{"formula": "the reaction Al(CH3CH(CH2)CH3)2(iPr-amd)* → Al(CH3CH(CH2)CH3)2* + iPr-amd* on Al-terminated NiAl(100)", "case": "iPr-amd: N,N'-diisopropylacetamidinate", "xc": "optB88-vdW//rev-vdW-DF2", "remark": "this method puts whole depositions too far uphill", "reaction energy (each species adsorbed separately) [eV]": -0.84}
{"formula": "surface reaction CH2C* + O* ⟶ CHC* + OH* on the Ir(100) slab", "xc": "r²SCAN+rVV10//rev-vdW-DF2", "remark": "not checked against measurements", "reaction energy (each species adsorbed separately) [eV]": -0.45}
{"formula": "SiH2SiH2(ads) → 2 SiH2(ads) on Mo3Si(110) (Si-terminated) with a preadsorbed Cl coverage of 4.4 nm⁻²", "case": "cell cross-section 1.35 nm^2", "xc": "r²SCAN+rVV10//rev-vdW-DF2", "remark": "not checked against measurements", "reaction energy (each species adsorbed separately) [eV]": -0.37}
{"formula": "Si(100)-(2×1) surface with every surface dimer terminated by one F per atom", "case": "etch step (*Ge)(*Si)(*SiF)SiF + F(g) → (*Si)(*SiF)SiF2 + *Ge• (F• breaking the Si-Ge back bond, from the Si side; Ge in place of one of the site's Si neighbours), 1.18 nm^2 surface supercell", "xc": "HSE06-D3(BJ)//r²SCAN+rVV10 with a CCSD(T) cluster correction", "remark": "not checked against measurements; its electronic state is in doubt", "reaction energy (from the separated reactants to the product) [eV]": -3.64}
{"formula": "SiI3 transfer from adsorbed cyclo[CH(SiI3)CHCHCHCH] to the Si-terminated (10-11) surface of hexagonal MoSi2 to leave adsorbed Cp", "xc": "rev-vdW-DF2", "remark": "not checked against measurements; the surface itself rearranges; an adsorbate has partly split", "reaction energy (each species adsorbed separately) [eV]": -0.43}
{"formula": "CH2CCH* → CH2C* + CH* on Al/Ru-terminated RuAl(110)", "xc": "RPBE//rev-vdW-DF2", "remark": "not checked against measurements", "reaction energy (each species adsorbed separately) [eV]": -0.40}
{"formula": "Mo(NH3)P(PF3)3(ad) → Mo(NH3)(PF3)3(ad) + P(ad) on β-Mo2N(001) (Mo/N-terminated)", "xc": "r²SCAN+rVV10//rev-vdW-DF2", "remark": "this method puts whole depositions too far uphill", "reaction energy (each species adsorbed separately) [eV]": -0.49}
{"formula": "the reaction N2O* → N2* + O* on Ru(0001) precovered with 9.8 O per nm²", "case": "1.02 nm² cell", "xc": "rev-vdW-DF2", "remark": "not checked against measurements", "reaction energy (each species adsorbed separately) [eV]": -2.23}